According to PBEsol, non-polar orthorhombic (Pbcn) HfO2 with Y on 6.25% of the cation sites, compensating vacancies on 1.56% of the O sites and uncompensated vacancies on 3.12% of the O sites (stress-free, one quasi-random Hf30Y2O61 cell) (remark: not checked against measurements; an electronic state is unsure) has a shortest edge length of the pseudo-cubic unit cell of 4.943 Å, an intermediate pseudocubic lattice parameter of 5.195 Å and a length of the longest pseudocubic cell edge of 5.668 Å.